Formula	Symmetry	System	Theory	Remark	Surface energy per unit area [J/m^2]
YScRuAg	P4mm	(110) surface, 7.0 Å film	r2SCAN+rVV10	doubtful: it includes the strain energy of another functional's geometry	1.6
Ca4YSe5 (calcium yttrium selenide)	I4/mmm	(110)-oriented surface, 11.6 Å film	HSE06	doubtful: it includes the strain energy of another functional's geometry	0.4